DFT-PBEsol gives Ti4Bi2Sb5As (Amm2, #38) a volume of 21.0 Å³ per atom. SCAN+rVV10 predicts that ZrPdAl (P6_3/mmc, #194) has a volume of 17.4 Å³ per atom.